First-principles data

Crystal, Symmetry, System, Theory, Remark, Result
Sr32V7MoN32, P1, -, DFT (r2SCAN), -, G 34 GPa; E 88 GPa
As2Te2Se, R-3m, -, optB86b-vdW, -, mean atomic volume 26.6 Å3/atom
CaZnGe, P63/mmc, -, DFT (r2SCAN), -, mean atomic volume 21.9 Å3/atom
Ti2Co3Pt3, Pmmm, -, DFT (r2SCAN), -, mean atomic volume 13.5 Å3/atom
Ni4GeP, Pnma, -, DFT (r2SCAN), -, net magnetic moment μ 0.00 Bohr magnetons per atom
Al4SiC4, Pnma, -, a search for surface states (r2SCAN), may differ on a face or cut of like energy, theoretical portion of the bandgap spanned by surface states 1.58 eV
Hg2WO4, C2/c, -, DD-r2SCANH with spin-orbit coupling, -, theoretical energy band gap 3.23 eV
Y3Fe2Ru4, P-1, (010) surface, r2SCAN+rVV10, -, surface energy per unit area 2.21 J/m2